Within optB88-vdW, a lead substitutional on silver (Pb_Ag) in cubic AgCuSn (F-43m) (sublattice concentration 1/8) (remark: doubtful: it includes the strain energy of another functional's geometry) is found to have a substitutional energy of 0.17 eV. A tungsten substitutional on calcium (W_Ca) in cubic CaSiO3 perovskite (sublattice concentration 1/8) was studied in DFT (PBEsol), where its substitutional energy equals 11.72 eV. A tin substitutional on gallium (Sn_Ga) in tetragonal CaZn3Ga (I4mm) (sublattice concentration 1/5) was studied in hybrid DFT (HSE06) (remark: doubtful: it includes the strain energy of another functional's geometry), where its substitutional energy equals -0.03 eV. Within hybrid DFT (HSE06), Ge substituting for In (site 1 of 2) in bixbyite In2O3 (Ia-3) (1 in 16) (remark: doubtful: it includes the strain energy of another functional's geometry) is found to have a substitutional energy of 1.08 eV. An indium substitutional on palladium (In_Pd) in orthorhombic ZrPdSi (Pnma) (sublattice concentration 1/8) was studied in hybrid DFT (HSE06), where its substitutional energy equals 2.73 eV. A carbon substitutional on nitrogen (C_N) (next to 1 Al and 3 Ga) in rhombohedral GaAlN2 (R3m) (sublattice concentration 1/16) was studied in SevenNet-0 (machine-learned potential), where its substitutional energy equals 3.28 eV. An indium substitutional on palladium (In_Pd) in L12 PdCu3 (sublattice concentration 1/8) was studied in DFT (r2SCAN), where its substitutional energy equals 0.21 eV. Within PET-OMat-S (machine-learned potential), an iron substitutional on platinum (Fe_Pt) in tetragonal PtPd6Ag (P4/mmm) (sublattice concentration 1/4) is found to have a substitutional energy of -0.52 eV.